{"formula": "Ba3ZnP2Se", "sg": "No. 123", "xc": "HSE06@PBE", "computed bandgap [eV]": 0.96}